Calculated properties

## trigonal Pt<sub>2</sub>In<sub>3</sub> in #164
r2SCAN results
colour CIELAB (L*): 80
colour CIELAB (a*): 1
colour CIELAB (b*): 2
colour CIELAB (C*): 2

## orthorhombic Pd<sub>2</sub>Pt<sub>7</sub>CuSb<sub>2</sub> in #65
r2SCAN results
colour CIELAB (L*): 84
colour CIELAB (a*): 0.00
colour CIELAB (b*): 1
colour CIELAB (C*): 1

## hexagonal HoIrIn in #189
r2SCAN results
colour CIELAB (L*): 74
colour CIELAB (a*): 5
colour CIELAB (b*): -3
colour CIELAB (C*): 6

## tetragonal Nb<sub>7</sub>Ru in #139
r2SCAN results
colour CIELAB (L*): 84
colour CIELAB (a*): -1
colour CIELAB (b*): 3
colour CIELAB (C*): 3

## AgCuSn2Te4 in Fmm2
r2SCAN+rVV10 results
colour CIELAB (L*): 65
colour CIELAB (a*): 4
colour CIELAB (b*): -4
colour CIELAB (C*): 5

## monoclinic AuInAs<sub>2</sub> in #10
r2SCAN results
colour CIELAB (L*): 84
colour CIELAB (a*): -1
colour CIELAB (b*): 2
colour CIELAB (C*): 2

## VW3Cr2B4 in Amm2
r2SCAN results
colour CIELAB (L*): 79
colour CIELAB (a*): -2
colour CIELAB (b*): 1
colour CIELAB (C*): 2

## HfTiAs2 in P-6m2
r2SCAN results
colour CIELAB (L*): 73
colour CIELAB (a*): 5
colour CIELAB (b*): 4
colour CIELAB (C*): 6

## Mg5Ni2Ga12 in Cmmm
r2SCAN results
colour CIELAB (L*): 88
colour CIELAB (a*): 0.00
colour CIELAB (b*): 1
colour CIELAB (C*): 1

## monoclinic Pd<sub>6</sub>AgBi<sub>2</sub> in #12
r2SCAN results
colour CIELAB (L*): 79
colour CIELAB (a*): 1
colour CIELAB (b*): 4
colour CIELAB (C*): 4

## tetragonal ordered Ta<sub>0.5</sub>Nb<sub>0.5</sub>Fe in #123
r2SCAN results
colour CIELAB (L*): 78
colour CIELAB (a*): 1
colour CIELAB (b*): -1
colour CIELAB (C*): 1

## Sr2MgPd2Al in Ibam
r2SCAN results
colour CIELAB (L*): 86
colour CIELAB (a*): -3
colour CIELAB (b*): 14
colour CIELAB (C*): 14